Computed values

Task: estimate the HSE06-D3(BJ)//r²SCAN+rVV10 result for the etch step (*Si)2SiCl2 + Cl(g) → (*Si)SiCl3 + *Si• (Cl• breaking the Si-Si back bond; once the site has reacted with 1 Cl2) on silicon (100)-(2×1) with a single chlorine on each dimer atom (cell area 1.18 nm²) (remark: this method missed its lab check on barriers; includes the strain of a crowded layer; semilocal DFT tends to lower or remove radicals' barriers; the path was followed in a higher electronic state; the saddle may be that of another motion).
Answer: activation energy from the adsorbed state 0.14 eV and Eb,rev 2.38 eV

Q: What does rev-vdW-DF2//r²SCAN+rVV10 give for the reaction O-H* + SiMe3Cl → O-SiMe3* + HCl (SiMe3Cl = chlorotrimethylsilane) on methylated amorphous SiO2 (a model of SiOCH), with 2.8 Si-CH3 and 1.4 OH per nm² (1.45 nm² cell) (remark: r2SCAN+rVV10 missed its lab check on barriers; one patch of a glass that a learned potential made; the slab may have a lower form)?
A: The activation barrier from the adsorbed state is 1.33 eV and the ΔE‡ relative to the separated reactants is 0.75 eV.

Q: What does rev-vdW-DF2//r²SCAN+rVV10 give for the etch step F(g) → F (on the site's own Si), with the surface's Ge-Si (the named bond) parted (the first reaction of F• near the Si-Ge dimer bond of (*Ge)2(*GeF)SiF) on Si0.5Ge0.5(100)-(2×1), with one F on each dimer atom (at a site where one Si atom starts bonded to F at 1.59, Ge at 2.38, Ge at 2.39, Ge at 2.46 Å, 1.22 nm² cell) (remark: r2SCAN+rVV10 missed its lab check on barriers; a barrierless path may exist; a lower path may exist; another bond may react more easily; its electronic state is in doubt; one random arrangement of the alloy; semilocal DFT tends to lower or remove radicals' barriers; the etchant has already bound at the start; the saddle may be that of another motion)?
A: The energy barrier from the start of the reaction path is 0.29 eV and the saddle-point energy relative to the separated reactants is -3.06 eV.

Q: What does rev-vdW-DF2//r²SCAN+rVV10 give for the reaction Ru(tmm)(CO)3 → Ru(tmm)(CO)2* + CO* (Ru(tmm)(CO)3 = tricarbonyl(trimethylenemethane)ruthenium) at a full inhibitor layer of butylamine (bound by BuNH2 → C4H10N* + ½ H2; 5.6 per nm²) on bare TiN(100) (1.78 nm² cell) (remark: not checked against measurements; from a constrained structure, not a true saddle; its electronic state is in doubt)?
A: The activation barrier from the adsorbed state is 4.27 eV.

Q: What does r²SCAN+rVV10 give for the reaction H* + H* → H2(g) (recombinative desorption) at the two atoms of one dimer (Ge-H and Ge-H) on otherwise bare Ge(001)-(2×1) strained +1.5% in plane (surface supercell of 2.64 nm²) (remark: this method missed its lab check on barriers)?
A: The activation energy is 1.95 eV and the backward barrier from the adsorbed products is 0.76 eV.

Task: estimate the optB88-vdW//r²SCAN+rVV10 result for the reaction Ru(PhEt)(Et-chd) → Ru(PhEt)* + Et-chd (Ru(PhEt)(Et-chd) = (1-ethyl-1,4-cyclohexadiene)(ethylbenzene)ruthenium) at a full inhibitor layer of acetylacetone (enol) (bound by Hacac + NH2* → C5H7O2* + NH3; 3.4 per nm²) on amorphous Si3N4 with 4.3 NH2 and 4.3 NH per 100 Å² of surface (supercell area of 1.16 nm²) (remark: not checked against measurements; crowded by its periodic images; from a constrained structure, not a true saddle; its edge-sharing tetrahedra may be unusually reactive; one patch of a glass that a learned potential made; the slab has a lower form).
Answer: activation barrier from the adsorbed state 5.71 eV

Task: estimate the rev-vdW-DF2//r²SCAN+rVV10 result for the etch step CF4(g) → CF3 (on 1 O) + F (on 1 Hf) (CF4 breaking its C-F bond) on bare a-HfO2 slab (cell area 1.19 nm²) (remark: not checked against measurements; one patch of a glass that a learned potential made).
Answer: activation energy from the adsorbed state 1.51 eV, saddle-point energy relative to the separated reactants 1.21 eV, Eb,rev 3.07 eV and overall barrier (largest rise from any state to a later one) 1.51 eV

Task: estimate the rev-vdW-DF2//r²SCAN+rVV10 result for the reaction O-H* + Ru(PhEt)(Et-chd) → O-Ru(PhEt)(Et-chd·H)* (Ru(PhEt)(Et-chd) = (1-ethyl-1,4-cyclohexadiene)(ethylbenzene)ruthenium) on hydroxylated monoclinic ZrO2(-111), with 4.5 bridging OH per nm² (1.33 nm² cell) (remark: r2SCAN+rVV10 missed its lab check on barriers; a lower path may exist).
Answer: activation barrier from the adsorbed state 1.29 eV and ΔE‡ relative to the separated reactants 0.41 eV

Task: estimate the r²SCAN+rVV10 result for the reaction [C6H6N]* + Mo(C6H6)2 → [C6H6N]Mo(C6H6)* + C6H6 at a full inhibitor layer of aniline (bound by aniline + OH* → C6H6N* + H2O; 4.5 per nm²) on OH-terminated amorphous Al2O3 (7.2 OH nm⁻²) (supercell area of 1.11 nm²) (remark: not checked against measurements; a higher saddle may lie on the way; from a constrained structure, not a true saddle; one patch of a glass that a learned potential made; the slab has a lower form).
Answer: activation barrier from the adsorbed state 5.45 eV